First-principles data

When interstitial B in C (Fd-3m) (charge -1, no free-carrier scattering, 1e20 defects/cm³) is calculated with PBEsol (partly with r²SCAN force constants) + T-matrix and Boltzmann transport (remark: the same calculation in r2SCAN missed its lab check on dopants that give free carriers; from a small supercell, whose images affect the defect strongly), the lattice thermal conductivity at 300 K with defect scattering from force-constant changes only (defect mass neglected) is 796 W/m·K.
When Fe incorporated on the C sublattice (FeC) in 3C-SiC (F-43m) (charge +2, 2 unpaired electrons, Fe relaxed off the site, like an interstitial beside a vacancy, no free-carrier scattering, 1e20 defects/cm³) is calculated with PBEsol (partly with r²SCAN force constants) + T-matrix and Boltzmann transport (remark: the same calculation in r2SCAN missed its lab check on dopants that give free carriers; the defect's scattering is probably a little low; leaves out scattering by the defect's spin or reorientation; may not be converged in the phonon mesh; from a small supercell, whose images affect the defect strongly; rough, as it relaxed to another structure than r2SCAN's; that move may be an artifact of one k-point; rough, as its distortion may be an artifact of one k-point; sensitive to a small gap between the defect's levels), the k_L (T = 300 K, boundary scattering length 20 nm) is 24.4 W/m·K, the k_L (T = 300 K, boundary scattering length 100 nm) is 44.3 W/m·K and the k_L (T = 300 K, boundary scattering length 1000 nm) is 65.8 W/m·K.